DFT results

At the HSE06 hybrid DFT level, the (100) surface of MgTe (P42/mnm) (3.9 Å film) shows an ionization potential of 6.25 eV.
At the r2SCAN meta-GGA level, KICl2(11-20) (No. 194) (slab thickness = 7.5 Å) shows an ionization potential of 5.95 eV.
At the HSE12 level, Al2S3(100) (No. 12) (slab thickness = 22.3 Å) shows an ionization potential of 7.06 eV.
At the r²SCAN+D3(BJ) level, the V_S (q = 0) defect in a sheet of Hf2TiS6 (36-atom simulation cell) shows an ionization potential of 5.48 eV.
At the r²SCAN+SOC level, Ba2Ag2S2Se(001) (No. 12) (slab thickness = 11.9 Å) shows an ionization potential of 4.44 eV.
According to r2SCAN meta-GGA, Ga4GeSb2Te(100) (No. 121) (slab thickness = 6.0 Å) has an ionization potential of 4.86 eV.
At the HISS+SOC level, the (100) surface of Li2BaGeO4 (I-42m) (13.4 Å film) shows an ionization potential of 7.52 eV.
According to N12-SX, MgZnSSe(10-10) (No. 186) (slab thickness = 3.5 Å) has an ionization potential of 6.39 eV.